compound, symmetry, method, calculated energy band gap [eV], lab value
InSe2, "C2/m, monoclinic", hybrid DFT (HSE06), 0.86, -
Sr3Sn2Se5, P-1, hybrid DFT (HSE06), 1.72, -
Au3Y, "Pmmn, orthorhombic", DFT (r2SCAN), 0.00, -
InAl3N4, I-42m, hybrid DFT (HSE06), 3.77, -
cotunnite-type barium fluoride, -, DFT (r2SCAN), 7.74, BaF2 (Fm-3m): band gap 10.59 eV
IrGa, P213, DFT (r2SCAN), 0.00, -
BeHg4Se5, "I-4, tetragonal", hybrid DFT (HSE06), 0.61, -
Mo6IrY11Ba18O54, "P-1, triclinic", hybrid DFT (HSE06), 1.63, -
LaMn3Se8O23F, "P1, triclinic", hybrid DFT (HSE06), 2.56, -
Ti(IO3)4 (titanium(IV) iodate), "P-1, triclinic", hybrid DFT (HSE06), 3.75, -
AgBa24N8F23, "P1, triclinic", r2SCANh, 1.88, -
RbHfAsS, Pmmn, hybrid DFT (HSE06), 0.00, -
Ga3ZnHgAs3Se2, "R3m, rhombohedral", r2SCAN+rVV10, 0.43, -
Ni2H, "Pbcn, orthorhombic", DFT (r2SCAN), 0.00, -
BiLa7O12, "Pa-3, cubic", r2SCAN+rVV10, 3.25, -
Sn2RuH6, "Fm-3m, cubic", hybrid DFT (HSE06), 1.01, -